DFT results

With r2SCAN, we obtain for a nanosheet of ordered W0.5Mo0.5O3 (Pm) (2 layers) (remark: doubtful) an electron affinity χ of 8.1 eV.
With PBE+D3(BJ), we obtain for As substituting for S (site 2 of 4) in WMo3S4Se4 (P3m1) (25% As) (remark: doubtful) a M_tot per cell of 0.428 μB and a largest local spin magnetic moment μ_spin of 0.210 μB.
Calculations on chalcopyrite lithium gallium diselenide with LDA (remark: doubtful: it includes the strain energy of another functional's geometry) yield a formation energy per atom of -0.9 eV atom⁻¹.
With PBE, we obtain for ditantalum pentoxide (110) (Cmmm) (3.7 Å film) a valence band maximum below the vacuum level of 6.8 eV.
Calculations on the (110) surface of chalcopyrite CuInSe2 (I-42d) (4.2 Å film) with PBE yield an electron affinity χ of 4.1 eV. Experimentally, CuInSe2 (I-42d) has an electron affinity of 4.58 eV.
With LDA, we obtain for ordered GaAs0.25P0.25Sb0.5 (Pm) a theoretical E_LUMO − E_HOMO of 0.104 eV.
With PET-OMAD-S (machine-learned potential), we obtain for ordered Al0.6Ga0.4As0.2Sb0.8 (Cm) a formation energy per atom of -0.2 eV atom⁻¹.
With PBEsol, we obtain for ordered In0.5Sc0.5N (11-20) (P3m1) (7.1 Å film) a valence band maximum below the vacuum level of 4.6 eV.
With PBEsol, we obtain for the (100) surface of CoNiCu (Imm2) (6.2 Å film) a mean nearest-neighbour distance of 2.368 Å, a film thickness t from the outermost nuclear positions of 4.929 Å and a smallest interatomic separation of 2.282 Å.
Calculations on a neutral Cl monovacancy (VCl) in ordered KCl0.5Br0.5 (R-3m) (28-atom cell) with PBEsol yield a M_tot per cell of 1.002 μB and a largest local spin magnetic moment μ_spin of 0.010 μB.
With WC, we obtain for Sb substituting for Se in Mg2Cd2S3Se (Cmmm) (under -1% of biaxial strain in the (010) plane ({001} on the underlying tetragonal axes), 1 in 4) (remark: doubtful: the moment doesn't fit the electron count, so bands are partly filled on this k-mesh) a theoretical E_LUMO − E_HOMO of 0.000 eV.
Calculations on NiPtFe2 (110) (Pmmm) (4.2 Å film) with PBEsol yield a surface formation energy of 2.2 J/m^2.
Calculations on a neutral W monovacancy (VW) in WNbS2Se2 (P-6m2) (24-atom cell, from the pure elements) with r2SCAN+D3(BJ) yield a formation energy of 4.9 eV.
With HSE06@PBE, we obtain for a neutral Hf monovacancy (VHf) in ordered Hf0.5Zr0.5O2 (Pban) (24-atom cell) a theoretical largest energy gap near the Fermi level of 3.133 eV, a theoretical E_LUMO − E_HOMO of 1.702 eV, a M_tot per cell of 4 μB and a largest local spin magnetic moment μ_spin of 0.415 μB.
Calculations on KYF4 (R-3m) with LDA yield a bulk modulus K of 66 GPa.
With PBEsol, we obtain for NiMgTe4 (P2_1/c) a mean atomic volume of 25 Å³/atom.
Calculations on ReWS4 (C2/m) with r2SCAN+D3(BJ) yield a length of lattice vector a of 25.19 Å, a unit-cell parameter b of 3.160 Å, a c lattice constant of 5.494 Å, a density of 7.749 g cm⁻³, a mean nearest-neighbour distance of 2.385 Å and a conventional unit cell angle β of 102.4 degrees.
With PBEsol, we obtain for Hg incorporated on the Ga sublattice (HgGa) in GaLiSSe (Pmn2_1) (1 in 8) (remark: doubtful: the moment doesn't fit the electron count, so bands are partly filled on this k-mesh) a M_tot per cell of 0.555 μB and a largest local spin magnetic moment μ_spin of 0.081 μB.
With PBE, we obtain for O incorporated on the N sublattice (ON) (site 2 of 4) in α-trisilicon tetranitride (P31c) (1 in 16) a length of lattice vector a of 7.904 Å, a c lattice constant of 5.662 Å, a ⟨dNN⟩ (dopant site, 3-fold coordination) of 1.840 Å and a relative change in volume per atom of 1.477 %.
Calculations on TaSiCSn (Pmm2) with PBE yield a density of states within about 0.4 eV of the Fermi energy of 0.504 states/eV per atom.
With PBEsol, we obtain for the (11-20) surface of ScAl2P3 (P-6m2) (5.4 Å film) an electron work function of 4.4 eV.
Calculations on Bi2Mg2Ca (0001) (P-3m1) (7.6 Å film) with PW91 yield a valence band maximum below the vacuum level of 3.5 eV.
Calculations on the (001) surface of CrB-type SrSi (Cmcm) (12.2 Å film) with PBEsol (remark: doubtful) yield a density of states within about 0.2 eV of the Fermi energy of 0.252 states/eV per atom.
With HSE06@PBE, we obtain for a nanosheet of BiSbSe2Te (R-3m) (2 layers) an electron affinity χ of 4.6 eV.